## Ti2Co4GaGe [R-3m]
r²SCAN results
worst-axis ρ_0λ: 23.7 ×10⁻¹⁶ Ω m²
transport spin polarisation: 100 %

## orthorhombic Au3SiBi [Imma]
r²SCAN results
worst-axis ρ_0λ: 44.6 ×10⁻¹⁶ Ω m²